Computed values

At the HSE level, interstitial-type O defect near the boundary of non-crystalline Al<sub>2</sub>O<sub>3</sub> on non-crystalline InGaZnO<sub>4</sub> (3.9 Å into the amorphous InGaZnO4 from interface 1, bonded to 1 Ga + 2 O at charge +2, bonded to 1 Ga + 2 In at charge -2) (remark: one site in one model; the glass itself may hold the carrier; this method missed its lab check) shows a transition level above valence band of amorphous InGaZnO4 (0/-2) of 1.75 eV, a transition level below conduction band of amorphous InGaZnO4 (0/-2) of 0.87 eV, a transition level above valence band of amorphous Al2O3 (0/-2) of 1.33 eV and a transition level below conduction band of amorphous Al2O3 (0/-2) of 4.11 eV. At the HISS level, vacant O site near the boundary between non-crystalline SiO<sub>2</sub> and non-crystalline InGaZnO<sub>4</sub> (model 2) (within non-crystalline SiO<sub>2</sub>, 0.5 Å from interface no. 2) (remark: one site in one model; one charge is only metastable; includes a wider rearrangement of the stack; the same calculation in HSE06 missed its lab check) shows a transition level above valence band of amorphous InGaZnO4 (+2/+1) of 3.60 eV.